{"formula": "Cu2Ag2F7", "sg": "#227", "xc": "r²SCAN", "calculated full band gap of the gapped spin channel [eV]": 2.59}
{"formula": "BaLaMn2O6", "sg": "P4/mmm", "xc": "r²SCAN", "calculated full band gap of the gapped spin channel [eV]": 2.40}
{"formula": "V8MgO20", "sg": "#6", "xc": "r2SCAN+rVV10", "calculated full band gap of the gapped spin channel [eV]": 2.64}
{"formula": "CaVO3", "sg": "C2/m", "xc": "r²SCAN", "calculated full band gap of the gapped spin channel [eV]": 2.49}
{"formula": "Mo2VO6", "sg": "#136", "xc": "r2SCAN+U", "calculated full band gap of the gapped spin channel [eV]": 3.48}
{"formula": "RuNiCa2O6", "sg": "#12", "xc": "r2SCAN+U", "calculated full band gap of the gapped spin channel [eV]": 1.33}
{"formula": "magnetite (iron(II,III) oxide)", "sg": "#227", "xc": "r²SCAN", "calculated full band gap of the gapped spin channel [eV]": 1.56}